Computed values

DFT-r2SCAN run on W in place of Al at the metastable CSL interface of RuAl (110) and O-terminated α-quartz-structured SiO2 (0001), solute on the most compressed Al site, one per 1.26 nm², 10:6 cell match, 0° rotation, SiO2 strain 1.1% and -1% (remark: not checked against measurements; an idealized interface, with no sites tried inside the SiO2; the partner has distorted; the clean interface may be only metastable; may not be fully relaxed; the host has moments that may be an artifact; the interface was relaxed in a higher electronic state) finished: segregation energy relative to a substitutional site in bulk RuAl (negative = favorable segregation) = 1.09 eV
harmonic transition-state theory on rev-vdW-DF2 run on breakdown of CC(O)CHC(O)O already adsorbed on platinum (111) into OC(O)CHCO* and adsorbed C (remark: this method missed its lab check on barriers) finished: log10 k_fwd (s⁻¹) at 200 °C = 6.9, log10 k_fwd (s⁻¹) at 300 °C = 8.0, log10 k_fwd (s⁻¹) at 400 °C = 8.8, log10 k_b (s⁻¹ per site, unit coverages) at 300 °C = 3.5
DFT-HSE06 run on θ-Al2O3, nearest-neighbor F_O–N_O pair, charge +1, spin 1/2, on the O site with 3 Al at a mean 1.83 Å and the O site with 3 Al at a mean 1.79 Å, about C1 symmetry, nucleus: Al with 3 O at 1.75 to 1.79 Å and 1 N at 1.83 Å, 1.83 Å from the atom with the most spin (remark: the isotropic part lacks core polarization) finished: smallest-magnitude principal value of the ²⁷Al hyperfine tensor = -31.7 MHz, intermediate-magnitude principal value of the ²⁷Al hyperfine tensor = -32.5 MHz, ²⁷Al principal hyperfine constant A_ii (largest in magnitude) = -34.5 MHz
r²SCAN+rVV10//rev-vdW-DF2 run on fragmentation Ta(CH3O)3(NH2)(a) → Ta(CH3O)2(NH2)(a) + CH3O(a) on (10-11)-oriented ε-TaN with nitrogen termination (remark: the same calculation in rev-vdW-DF2 missed its lab check) finished: E_a from the adsorbed reactant = 0.80 eV
r²SCAN+rVV10 run on 4-atom tantalum cluster supported on bare β-Si3N4(0001) (remark: the surface is metastable, as it has a lower form; this method missed its lab check; reactions weren't searched for, so a lower one may exist) finished: energy of the surface-bond-breaking configuration relative to the lowest-energy intact configuration = -0.05 eV
LAK on r²SCAN geometries run on amorphous In-Ga-Zn-O (In:Ga:Zn = 3:1:2), O atom (bonded to 3 In and 1 Zn; 3.95 Å from the defect) at interstitial H (charge +1; as a hydroxyl; nearest metals Zn at 2.4 Å, Zn at 2.5 Å, Zn at 2.7 Å, Zn at 2.8 Å and Ga at 3.1 Å) (remark: such values missed their lab check; a learned potential made the glass) finished: C_Q (e²qQ/h) of ¹⁷O = -1.77 MHz
DFT-PBEsol run on adsorbed Ni monomer on Cu(100) stretched biaxially by 1.5% (remark: not checked against measurements) finished: surface migration energy by the hopping mechanism, easiest direction = 0.905 eV, energy barrier for the exchange mechanism with a surface atom = 0.600 eV
DD-r²SCAN run on wurtzite BeO in P63mc, B on Be's site next to F on O's site, in its lowest form at each charge (remark: not checked against measurements) finished: donor level (0/+) above E_v = 7.69 eV, ∂(ε(+1/0) − E_VBM)/∂P = 14 meV/GPa, pressure coefficient of E_C − ε(+1/0) = 37 meV/GPa
r²SCAN+rVV10 run on Si36O75H6 model of amorphous SiO2 with a 1:6 OH-to-Si ratio, reaction Si-OH + H2S → Si-SH + H2O of one molecule with one Si-OH bond, attack at Si with 4 O nearest neighbors, breaking a typical 1.61 Å bond to O, which has 1 H and 1 Si as neighbors and a bond angle of 117° (remark: not checked against measurements; the glass is a bond-switching model) finished: energy of the pre-reaction complex relative to the gas-phase molecule and the bare glass = -0.27 eV
r²SCAN on r²SCAN+rVV10 geometries run on amorphous La2Hf2O7 network, reaction Hf-O + H2 → Hf-H + H-O of one molecule with one Hf-O bond, at one 2.15 Å bond picked for a low transition state and for a low product, with the attacked Hf bonded to 6 O, and the leaving O to 2 Hf and 2 La at angles of 90°, 123° and 126° to the bond (remark: the same calculation in r2SCAN+rVV10 missed its lab check on reaction energies; a learned potential made the glass; other bonds change too; the search is unsure in glasses with a metal; the energy may include a settling of the glass) finished: E(product) − E(empty glass) − E(free molecule) = 0.12 eV
LAK on r²SCAN geometries run on amorphous In-Ga-O with In:Ga = 2:1, O atom (bonded to 2 In and 2 Ga; 2.81 Å from the defect) at an O vacancy holding one H (charge -1; as H on metal; the missing O was bonded to 2 In and 2 Ga; nearest metals In at 1.6 Å, In at 2.0 Å, Ga at 2.2 Å, Ga at 3.0 Å and Ga at 3.3 Å) (remark: such values missed their lab check; a learned potential made the glass; it may ionize in a larger cell; metals trap two of the electrons, and in HSE06 such forms are almost never as stable as charge +1; includes a lasting rearrangement of the glass) finished: C_Q (e²qQ/h) of ¹⁷O = 1.93 MHz
r²SCAN+rVV10 run on GaN(10-10) fully covered with Ga–NH2 and N–H groups (one adsorbate per top-layer Ga or N), gain peak (mostly the N-H stretch of weakly hydrogen-bonded NH bonded to three Ga) in the infrared difference spectrum (after less before, reacting groups only, field normal to the surface, 20 cm-1 line width) of the step N-H* + SiMe3(NMe2) → N-SiMe3* + HNMe2, 1.0 nm² surface cell (remark: not checked against measurements; the product may have lower forms) finished: IR intensity increase ΔI per cell, as one line of the same peak height = 4.6 km/mol